Computed values

According to rev-vdW-DF2, hydrogen atom transfer from adsorbed SiH$_3$N(C(CH$_3$)(NCH(CH$_3$)$_2$))(CH(CH$_3$)$_2$) to the Co(0001) surface leaving adsorbed SiH$_2$N(C(CH$_3$)(NCH(CH$_3$)$_2$))(CH(CH$_3$)$_2$) (remark: this method missed its lab check; the path may rise further; it probably has a faster way to split; only an estimate, as no saddle converged; further bonds break past the saddle) has an energy of the transition state relative to the gas-phase reactant of -0.39 eV.
According to RPBE//rev-vdW-DF2, HCOOH(ads) → COOH(ads) + H(ads) on Ru(10-15) at a PhEt precoverage of 1.8 nm⁻² (1.69 nm² cell, PhEt: ethylbenzene) (remark: any barrier to entering the layer is left out; the saddle is mainly another motion than the bond's breaking; the top lies below the separated reactants or products) has an energy of the transition state relative to the gas-phase reactant of -0.50 eV.
According to RPBE//rev-vdW-DF2, the reaction MoCp2Cl2* → MoCp2Cl* + Cl* on Mo(110) precovered with 11.4 Si per nm² (1.75 nm² cell) has an energy of the transition state relative to the gas-phase reactant of 0.17 eV.
According to RPBE//rev-vdW-DF2, the surface step Mo(C$_6$H$_6$)$_2$* → Mo(C$_6$H$_6$)* + C$_6$H$_6$* on molybdenum/silicon-terminated tetragonal MoSi$_2$(110) (remark: DFT didn't follow the whole path) has an energy of the transition state relative to the gas-phase reactant of 2.20 eV.
At the RPBE//rev-vdW-DF2 level, the reaction MoO2Cl2* → MoO2Cl* + Cl* on Si-terminated Mo3Si(110) precovered with 14.8 H per nm² (1.35 nm² cell) (remark: the layer rearranges into a higher form than its reference, and a lower one may exist) shows an energy of the transition state relative to the gas-phase reactant of -0.16 eV and an energy of the transition state less that on the clean surface, both relative to the gas of 0.82 eV.
According to rev-vdW-DF2, the reaction Ir(MeCp)(cod)* → Ir(cyclo[C(CH2)CHCHCHCH])(cod)* + H* on Ir(211) precovered with 7.7 CO per nm² (1.82 nm² cell, cod: 1,5-cyclooctadiene) (remark: this method missed its lab check on clean surfaces' barriers; any barrier to entering the layer is left out) has an energy of the transition state relative to the gas-phase reactant of -0.81 eV.
At the r2SCAN+rVV10//rev-vdW-DF2 level, the SiH$_4$* → SiH$_3$* + H* step on a CoSi(100) slab with Co/Si termination and 3.2 Me-amd per nm² already adsorbed (1.56 nm² cell, Me-amd: N,N'-dimethylacetamidinate) (remark: the same calculation in rev-vdW-DF2 missed its lab check on clean surfaces' barriers; the layer has a lower arrangement that the search missed; the slab's lower magnetic state isn't used) shows an energy of the transition state relative to the gas-phase reactant of -0.75 eV.
According to rev-vdW-DF2, the reaction Cu(hfac)2* → Cu(CF3C(O)CC(CF3)O)(hfac)* + H* on Al-terminated θ-CuAl2(001) precovered with 10.9 H per nm² (1.83 nm² cell, hfac: hexafluoroacetylacetonate) (remark: this method missed its lab check on clean surfaces' barriers; the barrier may be too high, as the path starts above the reactants' lowest state; the surface itself rearranges; the layer rearranges into a higher form than its reference, and a lower one may exist; a lower path, on which other bonds change too, may exist; further bonds break past the saddle) has an energy of the transition state relative to the gas-phase reactant of -1.17 eV and an energy of the transition state less that on the clean surface, both relative to the gas of 2.74 eV.